We ran r²SCAN on ZrTiCl8 (P2) (remark: doubtful: it includes the strain energy of another functional's geometry) and found that its formation energy referenced to the P2/c phases of TiCl4 and ZrCl4 is 1.899 meV per atom.